First-principles data

Task: estimate the HSE06 + one-dimensional multiphonon theory result for substitutional N on the O site in theta-Al2O3 (3-fold Al-coordinated O site, mean distance 1.79 Å, total magnetic moment 1 μB for q = 0 and 0 μB for q = -1, metastable configuration for q = -1) (remark: other routes probably dominate; such values missed their lab check badly, and real capture can be far faster).
Answer: direct multiphonon hole capture cross-section at room temperature, charge state -1 6.7e-19 cm², direct multiphonon hole capture cross-section at 150 K, charge state -1 6.8e-19 cm², direct multiphonon hole capture cross-section at 450 K, charge state -1 1.5e-18 cm², direct multiphonon rate coefficient for hole capture at room temperature into the defect with initial charge q = -1 3e-12 cm³/s and thermal activation energy of σp near 300 K, hole capture by the defect in charge state -1 0.03 eV

Task: estimate the HISS + one-dimensional multiphonon theory with HSE06 coupling result for substitutional Ge on the Si site next to substitutional Ge on the Si site in beta-Si3N4 (total spin moment of 1 μB in the -1 charge state and 0 μB in the -2 charge state, with a metastable structure in the -2 charge state) (remark: one charge is never the lowest (negative U); such values missed their lab check badly, and real capture can be far faster).
Answer: direct nonradiative multiphonon electron capture cross section at room temperature, initial charge state -1 3.4e-18 cm²

Task: estimate the r²SCAN + one-dimensional multiphonon theory with HSE06 coupling result for a missing Si atom next to F at an interstitial site in 4H-SiC (Si_k site, net magnetic moment 2 μB when the charge is -1 and 1 μB when it is -2) (remark: the spin is unsure; the carrier changes its orbital on the way; from an extrapolated curve; such values missed their lab check badly, and real capture can be far faster).
Answer: direct nonradiative multiphonon electron capture cross section at room temperature, initial charge state -1 3.7e-18 cm²

Q: What does HSE06 + one-dimensional multiphonon theory give for substitutional Y on the Zr site in ordered Hf0.5Zr0.5O2 (Pc, monoclinic) (spin magnetic moments of 1 and 0 μB in charge states 0 and -1, respectively) (remark: the same atoms are lower as another defect; the host also self-traps holes; from an extrapolated curve; near or past the s-wave limit, so it only shows fast capture; such values missed their lab check badly, and real capture can be far faster)?
A: The direct multiphonon hole capture cross-section at room temperature, charge state -1 is 1.1e-13 cm², the direct multiphonon hole capture cross-section at 150 K, charge state -1 is 1.7e-13 cm², the direct multiphonon hole capture cross-section at 450 K, charge state -1 is 8.5e-14 cm², the direct multiphonon rate coefficient for hole capture at room temperature into the defect with initial charge q = -1 is 8.2e-07 cm³/s and the thermal activation energy of σp near 300 K, hole capture by the defect in charge state -1 is -0.02 eV.

Q: What does DD-r²SCAN + one-dimensional multiphonon theory with HSE06 coupling give for substitutional vanadium on the Ti site in antiferrodistortive SrTiO3 (spin magnetic moments of 0 and 1 μB in charge states +1 and 0, respectively) (remark: depends on the cell's size; may include a distortion of the host itself; from an extrapolated curve; such values missed their lab check badly, and real capture can be far faster)?
A: The direct nonradiative multiphonon electron capture cross section at room temperature, initial charge state +1 is 8.6e-15 cm².

Q: What does DD-r²SCAN + one-dimensional multiphonon theory with HSE06 coupling give for substitutional C on the O site next to a missing O atom in monoclinic HfO2 (P21/c, monoclinic) (at O sites with 4 Hf neighbors (average 2.20 Å) and 3 Hf neighbors (average 2.08 Å), spin moment 0 μB in the 0 charge state and 1 μB in the -1 charge state) (remark: other routes probably dominate; such values missed their lab check badly, and real capture can be far faster)?
A: The direct nonradiative multiphonon electron capture cross section at room temperature, initial charge state 0 is 5.5e-17 cm².

Q: What does HISS + one-dimensional multiphonon theory with HSE06 coupling give for substitutional B next to a lattice vacancy in Ge (spin magnetic moments of 1 and 0 μB in charge states -2 and -3, respectively) (remark: the pair isn't bound at some charges; other routes probably dominate; such values missed their lab check badly, and real capture can be far faster)?
A: The direct nonradiative multiphonon electron capture cross section at room temperature, initial charge state -2 is 1.1e-16 cm².

Task: estimate the HISS + one-dimensional multiphonon theory with HSE06 coupling result for S on N's site next to a vacancy of Al in wurtzite AlN (P63mc) (net spin 3 μB at charge +1 and 2 μB at charge 0) (remark: the spin is unsure; such values missed their lab check badly, and real capture can be far faster).
Answer: direct multiphonon hole capture cross-section at room temperature, charge state 0 9.4e-18 cm²

Task: estimate the DD-r²SCAN + one-dimensional multiphonon theory with HSE06 coupling result for substitutional Be on the Ga site next to a missing N atom in GaN (spin magnetic moments of 1 and 0 μB in charge states +1 and 0, respectively) (remark: one charge is never the lowest (negative U); other routes probably dominate; such values missed their lab check badly, and real capture can be far faster).
Answer: direct nonradiative multiphonon electron capture cross section at room temperature, initial charge state +1 2.2e-19 cm²

Task: estimate the HSE06 + one-dimensional multiphonon theory result for vanadium (V, which isn't a vacancy) on Al's site in rhombohedral LaAlO3 (R-3c) (net spin 1 μB at charge +1 and 2 μB at charge 0) (remark: other routes probably dominate; depends on where the coupling is taken; such values missed their lab check badly, and real capture can be far faster).
Answer: direct nonradiative multiphonon electron capture cross section at room temperature, initial charge state +1 4.1e-21 cm², direct nonradiative multiphonon electron capture cross section at T = 150 K, initial charge state +1 8.2e-22 cm², direct nonradiative multiphonon electron capture cross section at T = 450 K, initial charge state +1 3.2e-20 cm², Cn (300 K, direct multiphonon capture, defect charge q = +1 before capture) 6.4e-14 cm³/s and Ea of the electron capture cross section around 300 K, defect initially in charge state +1 0.11 eV

Task: estimate the DD-r²SCAN + one-dimensional multiphonon theory with HSE06 coupling result for C at an interstitial site in monoclinic ZrO2 (P21/c, monoclinic) (total spin moment of 0 μB in the +4 charge state and 1 μB in the +3 charge state, with a metastable structure in the +4 charge state) (remark: one charge is never the lowest (negative U); the host also self-traps holes; the repulsion is overstated; depends on where the coupling is taken; such values missed their lab check badly, and real capture can be far faster).
Answer: direct multiphonon hole capture cross-section at room temperature, charge state +3 1.1e-21 cm²

Q: What does DD-r²SCAN + one-dimensional multiphonon theory with HSE06 coupling give for substitutional Na on the Zn site next to a missing O atom in ZnO (spin magnetic moments of 0 and 1 μB in charge states +1 and 0, respectively) (remark: one charge is never the lowest (negative U); such values missed their lab check badly, and real capture can be far faster)?
A: The direct multiphonon hole capture cross-section at room temperature, charge state 0 is 2.9e-22 cm².